SevenNet-l3i5 (machine-learned potential) predicts that ZrHfO4 [Pc, #7] has an enthalpy of formation of -3.42 eV/atom. r2SCAN predicts that TiCuRbN2 [P-4m2, #115] (-3% strain applied along the [100] axis) (remark: doubtful) has a m_e* of 0.44 m0. SevenNet-0+D3(BJ) (machine-learned potential) gives TaScO4 [P21, #4] a lowest q = 0 optical phonon frequency ν_opt (minus sign if imaginary) of 105.5 cm⁻¹. MACE-MPA-0 (machine-learned potential) predicts that NbHfPb2O6 [I4mm, #107] has a lowest q = 0 optical phonon frequency ν_opt (minus sign if imaginary) of 24.96 cm⁻¹.